compound	case	functional	remark	k_B T² d ln k_des/dT for molecular desorption at 250 °C [eV]	150 °C rate constant for desorption as the intact molecule, as log10(k/s⁻¹)	250 °C rate constant for desorption as the intact molecule, as log10(k/s⁻¹)	350 °C rate constant for desorption as the intact molecule, as log10(k/s⁻¹)	450 °C rate constant for desorption as the intact molecule, as log10(k/s⁻¹)
SiOCH, modeled as methylated amorphous SiO2 with 2.8 Si-CH3 and 1.4 OH per nm²	Ge2H6 adsorbed, A = 1.45 nm² per cell	transition-state theory on ωB97M-V//r2SCAN+rVV10	not checked against measurements; one patch of a glass that a learned potential made; the slab may have a lower form	0.38	11.2	12.1	12.6	13.0